Simulation summary

formula & symmetry & case & method & remark & result \\
\hline
cubic HfSnO4 & F-43m & neutral vacancy on the O sublattice, 24-atom cell & HSE06@PBE & - & theoretical widest gap near the Fermi level 4.184 eV; theoretical gap between filled and empty levels 4.184 eV \\
tetragonal CaMnFeAs2 & I-4m2 & - & DFT (LDA) & - & theoretical band gap 0.00 eV \\
Pt2Mo-type VNi2 & Immm & (010) surface, 5.3 Å film & DFT-r2SCAN & - & work function 4.48 eV \\
trigonal GaAlNAs & P3m1 & Cd-for-Ga substitution, 1 in 9 & DFT-PBE & - & lattice constant a 3.616 Å; lattice constant c 6.081 Å; mean distance from the doped site to its 3 nearest neighbours 2.436 Å; change in volume per atom 0.876 % \\
BiSbS3 & - & 2D sheet & HSEsol & - & electron affinity 5.08 eV \\
tetragonal Ga3As2P & I-4m2 & neutral antisite As on the P sublattice, 30-atom cell, from the pure elements & DFT-PBE & - & defect formation energy 0.13 eV \\
TaWMo2S8 & Pmm2 & neutral Mo-on-S antisite (next to 2 Mo and 1 W), 24-atom cell, from the pure elements & DFT-r2SCAN & doubtful: it includes the strain energy of another functional's geometry & defect formation energy 4.17 eV \\
monoclinic ordered Si2Sn0.5Ge0.5C & Pm & - & DFT-r2SCAN & - & energy of formation 0.31 eV per atom \\
tetragonal La3Si2 & P4/mbm & Bi-for-Si substitution, 1 in 12 & DFT-PBEsol & - & density of states within about 0.4 eV of the Fermi level 0.977 states/eV per atom \\
orthorhombic TaReS2Te2 (110) & Imm2 & 15.3 Å film & DFT-PBEsol & - & work function 4.70 eV \\
testibiopalladite (PdSbTe) & - & (001) facet, 6.6 Å film & DFT-PBE & - & electron affinity 4.61 eV \\
monoclinic MnZnCl4 & C2/m & - & rVV10 & - & mean spacing of the layers 5.764 Å \\